Simulation summary

FeMoCl6 [P-31c, #163] | r2SCAN + spin-orbit coupling | μ_orb of Fe (spins ∥ c) 0.041 μB
Ta2Co3Rh3 [Pmmm] | r2SCAN + spin-orbit coupling | μ_orb of Ta (spins ∥ c) -0.013 μB | μ_orb of Ta (spins ∥ b) -0.011 μB
MgMn2AuN [P4/mmm, #123] | r2SCAN + spin-orbit coupling | μ_orb of Mn (spins ∥ c) -0.002 μB
FeCo7 [Cmmm, #65] | r2SCAN + spin-orbit coupling | iron orbital moment m_orb for S ∥ a 0.058 μB | μ_orb of Fe (spins ∥ b) 0.057 μB